Calculated properties

* IrAl(110) surface (CsCl prototype) with one iridium adatom per simulation cell, lateral cell area of 101 Å²: r²SCAN avg. Al-Ir bond length, deposit–substrate 2.32 Å, avg. Ir-Ir bond length (added atom to substrate) 2.66 Å